## AlSb, +0.75% uniaxial strain along [111]
PET-OMat-S (machine-learned potential) results
ΔE vs. the undeformed cell: 0.455 meV/atom
σ_uniaxial (tensile > 0): 0.650 GPa